Computed values

Within hybrid DFT (HSE06), a substitutional beryllium impurity at the boron site adjacent to antisite arsenic on the boron sublattice in cubic BAs (F4̄3m) (in its lowest form at each charge) (remark: not checked against measurements) is found to have a (0/+1) defect level above the top of the valence band of 1.20 eV, a ∂(ε(+1/0) − E_VBM)/∂P of 5 meV/GPa and a pressure coefficient of the (+1/0) transition level relative to the conduction band, as depth below the CBM of -11 meV/GPa.
Within RPBE//rev-vdW-DF2, Mo((CH₃)₃CN)2(N(CH₃)₂)2* → Mo((CH₃)₃CN)2(CH₃NCH₂)(N(CH₃)₂)* + H* on Mo(110) at an Al precoverage of 14.3 nm⁻² (1.75 nm² cell) (remark: the reactant is unbound in this method, so this means little) is found to have a transition-state energy relative to the adsorbed reactant of 1.22 eV.
Within ωB97X-D3(BJ), gaseous Pt(CO)3(NMe3)⁺ (doublet, cation of: tricarbonyl(trimethylamine)platinum) is found to have a Hirshfeld charge on Pt of 0.31 e, a lowest CO ligand charge (Hirshfeld) of 0.11 e, a most positive stockholder (Hirshfeld) charge on a single carbon monoxide ligand of 0.12 e, a Hirshfeld charge on the trimethylamine ligand of 0.35 e, a spin population (Hirshfeld) of the platinum atom of 0.47 and a min. Hirshfeld spin pop., single carbonyl ligand of 0.13.
an intermediate of the gas-phase ligand exchange NbH3Cp2 + AlH3 → NbH4Cp + AlH2Cp (singlet, with both the old and the new bonds) was studied in PBE0-D3(BJ)//ωB97X-D3(BJ) (remark: not checked against measurements), where its enthalpy minus the summed enthalpies of the isolated reactants, all at 298 K equals -5.3 kJ mol⁻¹.
Within optB88-vdW//rev-vdW-DF2, Al(CH3CH(CH2)CH3)2(EtCp) adsorbed on Al-terminated Ni2Al3(10-11) (remark: the same calculation in rev-vdW-DF2 missed its lab check; an adsorbate's ring lies on the surface, and has nearly left its metal) is found to have a chemisorption or physisorption energy (negative if bound) of -2.29 eV and a reaction energy of formation from solid aluminum, gaseous CH₄ and gaseous H₂ of 9.53 eV.
Within r2SCAN + T-matrix, a substitutional iron impurity at the silicon site in 4H-SiC (4H polytype, hexagonal (h) Si site, charge +2, 2 unpaired electrons) (remark: not checked against measurements; the defect's scattering is probably a little low; a charged defect's resonance can depend on the cell's size; leaves out scattering by the defect's spin or reorientation) is found to have a f_res,min from the phonon scattering phase shifts, sharp or broad resonance of 7.1 THz.
the gas-phase abstraction Ta(CH3)3Cl2 + NH2 → Ta(CH2)(CH3)2Cl2 + NH3 was studied in PBE0-D3(BJ)//ωB97X-D3(BJ) (remark: the same calculation in ωB97M-V missed its lab check on transition metals' reaction enthalpies), where its enthalpy of reaction at 298 K equals -42.3 kJ mol⁻¹.
Within hybrid DFT (HSE06), interstitial O atom in the vicinity of the a-Al₂O₃/a-InGaZnO₄ interface (5.0 Å into the amorphous Al2O3 from interface 2, bonded to 1 O at charge +2, bonded to 3 Al at charge -2, Fermi level at the VBM of amorphous InGaZnO4, against O2 molecules) (remark: one site in one model; not checked against measurements) is found to have an E^f (q = 0) of 0.77 eV.